DFT results

- InGaZnO₄ quenched into the amorphous state at 3 K ps⁻¹, Ga atom (bonded to 4 O; 3.33 Å from the defect) at interstitial H (charge +1; as a hydroxyl; nearest metals Zn at 2.4 Å, Zn at 2.5 Å, In at 2.6 Å, In at 2.8 Å and Ga at 3.3 Å): r²SCAN (remark: not checked against measurements; a learned potential made the glass; without the cell's charged background, about 0.2 eV higher per unit of positive charge; with the core hole its sign may differ) initial-state Ga 1s binding-energy shift (relative to its element's mean in the defect-free film) 0.18 eV, initial-state Ga 1s binding-energy shift (relative to the same atom without the defect) 0.02 eV
- amorphous multicomponent oxide with In, Ga and Zn cations in a mole ratio of 1:3:2, Ga atom (bonded to 5 O; 1.99 Å from the defect) at an O vacancy holding one H (charge -1; as H on metal; the missing O was bonded to 1 Ga and 3 Zn; nearest metals Ga at 1.6 Å, Zn at 1.6 Å, Ga at 2.0 Å, Ga at 3.2 Å and Ga at 3.3 Å): r²SCAN (remark: not checked against measurements; a learned potential made the glass; it may ionize in a larger cell; metals trap two of the electrons, and in HSE06 such forms are almost never as stable as charge +1; without the cell's charged background, about 0.2 eV higher per unit of positive charge; with the core hole its sign may differ) initial-state Ga 1s binding-energy shift (relative to its element's mean in the defect-free film) -0.22 eV, initial-state Ga 1s binding-energy shift (relative to the same atom without the defect) -0.25 eV
- Ga₂O₃ in the amorphous phase, Ga atom (bonded to 4 O; 3.80 Å from the defect) at an O vacancy (charge 0; the missing O was bonded to 2 Ga; nearest metals Ga at 1.3 Å, Ga at 1.6 Å, Ga at 3.0 Å, Ga at 3.5 Å and Ga at 3.7 Å): r²SCAN (remark: not checked against measurements; a learned potential made the glass; includes a lasting rearrangement of the glass; with the core hole its sign may differ) initial-state Ga 1s binding-energy shift (relative to its element's mean in the defect-free film) 0.28 eV, initial-state Ga 1s binding-energy shift (relative to the same atom without the defect) 0.17 eV
- amorphous GaZnO_x (Ga/Zn = 1/1), Ga atom (bonded to 4 O; 2.42 Å from the defect) at interstitial H (charge -1; as a hydroxyl; nearest metals Ga at 2.2 Å, Ga at 2.4 Å, Zn at 2.4 Å, Zn at 2.6 Å and Zn at 2.7 Å): r²SCAN (remark: not checked against measurements; a learned potential made the glass; metals trap two of the electrons, and in HSE06 such forms are almost never as stable as charge +1; includes a lasting rearrangement of the glass; without the cell's charged background, about 0.2 eV higher per unit of positive charge; with the core hole its sign may differ) initial-state Ga 1s binding-energy shift (relative to its element's mean in the defect-free film) -0.03 eV, initial-state Ga 1s binding-energy shift (relative to the same atom without the defect) -0.16 eV
- amorphous InGaO_x (In/Ga = 1/5), Ga atom (bonded to 4 O; 3.48 Å from the defect) at an O vacancy holding one H (charge -1; as H on metal; the missing O was bonded to 1 In and 2 Ga; nearest metals Ga at 1.9 Å, In at 2.0 Å, Ga at 2.4 Å, Ga at 3.4 Å and Ga at 3.6 Å): r²SCAN (remark: not checked against measurements; a learned potential made the glass; metals trap two of the electrons, and in HSE06 such forms are almost never as stable as charge +1; without the cell's charged background, about 0.2 eV higher per unit of positive charge; with the core hole its sign may differ) initial-state Ga 1s binding-energy shift (relative to its element's mean in the defect-free film) 0.14 eV, initial-state Ga 1s binding-energy shift (relative to the same atom without the defect) 0.05 eV
- amorphous GaZnO_x (Ga/Zn = 5/1), Ga atom (bonded to 5 O; 2.75 Å from the defect) at an O vacancy holding one H (charge -1; as H on metal; the missing O was bonded to 3 Ga; nearest metals Ga at 1.5 Å, Ga at 1.7 Å, Ga at 2.1 Å, Ga at 3.2 Å and Ga at 3.4 Å): r²SCAN (remark: not checked against measurements; a learned potential made the glass; metals trap two of the electrons, and in HSE06 such forms are almost never as stable as charge +1; without the cell's charged background, about 0.2 eV higher per unit of positive charge; with the core hole its sign may differ) initial-state Ga 1s binding-energy shift (relative to its element's mean in the defect-free film) -0.09 eV, initial-state Ga 1s binding-energy shift (relative to the same atom without the defect) -0.11 eV
- amorphous InGaO_x (In/Ga = 1/1), Ga atom (bonded to 5 O; to 4 O without the defect; 2.54 Å from the defect) at interstitial H (charge -1; as a hydroxyl; nearest metals Ga at 2.5 Å, In at 2.7 Å, Ga at 2.8 Å, In at 3.1 Å and Ga at 3.3 Å): r²SCAN (remark: not checked against measurements; a learned potential made the glass; it may ionize in a larger cell; metals trap two of the electrons, and in HSE06 such forms are almost never as stable as charge +1; includes a lasting rearrangement of the glass; without the cell's charged background, about 0.2 eV higher per unit of positive charge; with the core hole its sign may differ) initial-state Ga 1s binding-energy shift (relative to its element's mean in the defect-free film) 0.05 eV, initial-state Ga 1s binding-energy shift (relative to the same atom without the defect) -0.16 eV